DFT results

HSE06 (partly with r2SCAN force constants) + T-matrix and Boltzmann transport run on zinc-blende GaP [F-43m], interstitial Zn, charge +2, no free-carrier scattering, 1e20 defects/cm³ (remark: the same calculation in r2SCAN missed its lab check on dopants that give free carriers; the defect's scattering is probably a little low) finished: average rate of phonon scattering by defects at 0.5 THz = 0.011 ns⁻¹, average rate of phonon scattering by defects at 1 THz = 0.26 ns⁻¹, average rate of phonon scattering by defects at 1.5 THz = 2.8 ns⁻¹, average rate of phonon scattering by defects at 2 THz = 30 ns⁻¹, average rate of phonon scattering by defects at 3 THz = 78 ns⁻¹
HSE06 (partly with r2SCAN force constants) + T-matrix and Boltzmann transport run on zinc-blende InP, Ge dopant on an In site, charge +1, no free-carrier scattering, 1e20 defects/cm³ (remark: the same calculation in r2SCAN missed its lab check on dopants that give free carriers; the defect's scattering is probably a little low) finished: average rate of phonon scattering by defects at 0.5 THz = 0.015 ns⁻¹, average rate of phonon scattering by defects at 1 THz = 0.34 ns⁻¹, average rate of phonon scattering by defects at 1.5 THz = 3.6 ns⁻¹, average rate of phonon scattering by defects at 2 THz = 20 ns⁻¹, average rate of phonon scattering by defects at 3 THz = 70 ns⁻¹